Compound  Space group  Functional  Result
holmium cobalt boride HoCo3B2  P6/mmm  DFT (r2SCAN)  rms displacement along one axis at 298 K (Ho) 0.065 Å; rms displacement along one axis at 298 K (Co) 0.058 Å; rms displacement along one axis at 298 K (B) 0.070 Å
Ba2SiO2S2  P21/m  DFT (r2SCAN)  rms displacement along one axis at 298 K (Ba) 0.101 Å; rms displacement along one axis at 298 K (Si) 0.088 Å; rms displacement along one axis at 298 K (O) 0.112 Å; rms displacement along one axis at 298 K (S) 0.107 Å
cubic Rb2GeF6  -  DFT (r2SCAN)  rms displacement along one axis at 298 K (Rb) 0.152 Å; rms displacement along one axis at 298 K (Ge) 0.132 Å; rms displacement along one axis at 298 K (F) 0.170 Å
Ti2Ni-type Mg2Pd  -  DFT (r2SCAN)  rms displacement along one axis at 298 K (Mg) 0.105 Å; rms displacement along one axis at 298 K (Pd) 0.099 Å
Ag6GeO4(SO4)  I41/amd  DFT (r2SCAN)  rms displacement along one axis at 298 K (Ag) 0.117 Å; rms displacement along one axis at 298 K (Ge) 0.088 Å; rms displacement along one axis at 298 K (S) 0.095 Å; rms displacement along one axis at 298 K (O) 0.122 Å
LaAg2  Imma  DFT (r2SCAN)  rms displacement along one axis at 298 K (La) 0.120 Å; rms displacement along one axis at 298 K (Ag) 0.124 Å
BaCu4TiO(PO4)4  P4212  DFT (r2SCAN)  rms displacement along one axis at 298 K (Ba) 0.098 Å; rms displacement along one axis at 298 K (Cu) 0.088 Å; rms displacement along one axis at 298 K (Ti) 0.070 Å; rms displacement along one axis at 298 K (P) 0.072 Å; rms displacement along one axis at 298 K (O) 0.096 Å
manganese carbide Mn3C  Pnma  DFT (r2SCAN)  rms displacement along one axis at 298 K (Mn) 0.069 Å; rms displacement along one axis at 298 K (C) 0.085 Å
cesium copper bromide Cs2CuBr4  Pnma  r2SCAN+rVV10  rms displacement along one axis at 298 K (Cs) 0.199 Å; rms displacement along one axis at 298 K (Cu) 0.164 Å; rms displacement along one axis at 298 K (Br) 0.212 Å
Fe2F5·2H2O  C2/c  r2SCAN+U  rms displacement along one axis at 298 K (Fe) 0.090 Å; rms displacement along one axis at 298 K (O) 0.155 Å; rms displacement along one axis at 298 K (H) 0.197 Å; rms displacement along one axis at 298 K (F) 0.126 Å
Ca2ZnAsN  P21/m  DFT (r2SCAN)  rms displacement along one axis at 298 K (Ca) 0.091 Å; rms displacement along one axis at 298 K (Zn) 0.093 Å; rms displacement along one axis at 298 K (As) 0.092 Å; rms displacement along one axis at 298 K (N) 0.089 Å
vanadium cobalt arsenide VCoAs  Pnma  DFT (r2SCAN)  rms displacement along one axis at 298 K (V) 0.066 Å; rms displacement along one axis at 298 K (Co) 0.061 Å; rms displacement along one axis at 298 K (As) 0.058 Å
WRu3 intermetallic  P63/mmc  DFT (r2SCAN)  rms displacement along one axis at 298 K (W) 0.058 Å; rms displacement along one axis at 298 K (Ru) 0.053 Å
Ca4CoO6  R-3c  r2SCAN+U  rms displacement along one axis at 298 K (Ca) 0.076 Å; rms displacement along one axis at 298 K (Co) 0.056 Å; rms displacement along one axis at 298 K (O) 0.079 Å
α-CoV2O6  C2/m  r2SCAN+U  rms displacement along one axis at 298 K (Co) 0.089 Å; rms displacement along one axis at 298 K (V) 0.073 Å; rms displacement along one axis at 298 K (O) 0.095 Å
YMgAl  P-62m  DFT (r2SCAN)  rms displacement along one axis at 298 K (Y) 0.088 Å; rms displacement along one axis at 298 K (Mg) 0.097 Å; rms displacement along one axis at 298 K (Al) 0.092 Å